At the r²SCAN level, SmPdTl (space group P-62m) shows an average imaginary part of the interband relative permittivity (800–2500 nm) of 29.